First-principles data

| formula | symmetry | method | least direct gap by evGW0 [eV] | experimental value |
|---|---|---|---|---|
| orthorhombic Ga2S3 | Imm2, No. 44 | evGW0 from r2SCAN | 3.35 | Ga2S3 (Cc): band gap = 3.2 eV |
| Be3GePN5 | P1 | evGW0 from r2SCAN | 6.04 | - |